| compound | symmetry | system | theory | remark | result | measured |
|---|---|---|---|---|---|---|
| ZrTi3N4 | #221 | - | r2SCAN+rVV10 | - | crystallographic density D_x 5.93 g cm⁻³; energy relative to the most stable decomposition products 75 meV atom⁻¹; E_coh per atom 6.94 eV atom⁻¹; N(E_F) 0.41 per eV per atom | - |
| half-Heusler NbIrGe | - | - | DFT (r2SCAN) | - | bulk modulus 206 GPa | - |
| MgAl2O4 | #11 | - | DFT (r2SCAN) | - | crystallographic density D_x 3.59 g cm⁻³; energy relative to the most stable decomposition products 68 meV atom⁻¹; E_coh per atom 6.08 eV atom⁻¹ | MgAl2O4 (Fd-3m): cohesive energy = 6.101 eV per atom; MgAl2O4 (spinel, Fd-3m): density = 3.58 g/cm³ |
| AlGeTaO6 | P42nm | - | DFT (r2SCAN) | - | bulk modulus 245 GPa | - |
| KPtGa2 | #164 | - | r2SCAN+rVV10 | - | V/N 27 Å³ per atom | - |
| Cr4Si2O9F2 | #150 | - | r2SCAN+U+rVV10 | - | bulk modulus 70 GPa | - |
| LuScAl2O6 | #26 | - | DFT (r2SCAN) | - | V/N 10 Å³ per atom | - |
| W2ReFeB3 | Cmcm | - | DFT (r2SCAN) | the magnetic order is undecided | magnetic moment 0.2 μB per atom | - |
| Hf7Sn4C5 | #164 | no spin | DFT (r2SCAN) | - | crystallographic density D_x 11.14 g cm⁻³; E_coh per atom 6.71 eV atom⁻¹; N(E_F) 0.358 per eV per atom | - |
| Na4Fe5Ge7O24 | #1 | - | r2SCAN+U | - | elastic shear modulus 46 GPa; elastic modulus 116 GPa | - |
| Pt4AgAu | C2/m | (001) surface | DFT (r2SCAN) | - | specific surface energy 1.1 J/m^2 | - |
| Ba5Tl3O | #129 | - | DFT (r2SCAN) | - | V/N 37 Å³ per atom | - |